Calculated properties

[PBEsol on r²SCAN geometries] VN (P-6m2), Na dissolved, element-rich limits at μ_i = μ_i(pure element) or where a vacancy formation energy reaches zero, other compounds neglected (remark: the same calculation in r2SCAN missed its lab check; a structure wasn't relaxed in its final electronic state; this route is in doubt): equilibrium activation energy for diffusion by the V vacancy mechanism, relative to its most stable site (V-rich limit) = 6.96 eV, equilibrium activation energy Q for diffusion via V vacancies in the N-rich limit, measured from its lowest-energy site = 4.20 eV